First-principles data

Calculations on an O vacancy with added 2 F near the interface of orthorhombic HfO2(100) on amorphous SiO2 (0.3 Å into the orthorhombic HfO2 from interface 1) with hybrid DFT (HSE06) (remark: one site in one model; a metastable level; involves a charge at which the stack's own anions bond to each other; this method missed its lab check) yield a defect charge transition energy (+2/+1) above the valence band edge of orthorhombic HfO2 of 1.76 eV.